When the reaction AsCl3(g) → AsCl2* + Cl* (dissociative adsorption) at the two atoms of one dimer (bare Si and bare Si) on otherwise Cl-covered Si(001)-2×1 (2.36 nm² cell) is calculated with r²SCAN+rVV10 (remark: not checked against measurements), the reaction energy (from the separated reactants to the product) is -2.82 eV.
We ran r²SCAN+rVV10//rev-vdW-DF2 on the elementary step C2H6* + * → C2H5* + H* on Rh(211) (remark: not checked against measurements; the slab's lower magnetic state isn't used) and found that its reaction energy (each species adsorbed separately) is -0.36 eV.